[r2SCAN+rVV10] non-crystalline Si₃N₄ with areal densities of 4.3 F and 4.3 NH per square nanometre, (1-ethyl-1,4-cyclohexadiene)(ethylbenzene)ruthenium adsorbed, 1.16 nm² cell (remark: crowded by its periodic images; one patch of a glass that a learned potential made; the slab has a lower form): adsorption-induced dipole moment per cell, positive if its positive end points away from the surface = 0.06 e Å, vibrational zero-point term in the adsorption energy = 0.03 eV, entropy of adsorption in the harmonic approximation at 250 °C and 1 bar = -200 J/(mol K)
[r2SCAN+rVV10] TiN(111), with a full layer of O in the places of the next N, and H on one O in three, dimethylbis(methylcyclopentadienyl)hafnium adsorbed, 1.62 nm² cell: adsorption-induced dipole moment per cell, positive if its positive end points away from the surface = 0.48 e Å, Φ(with adsorbate) − Φ(without adsorbate) = -0.54 eV, vibrational zero-point term in the adsorption energy = 0.04 eV, entropy of adsorption in the harmonic approximation at 250 °C and 1 bar = -184 J/(mol K)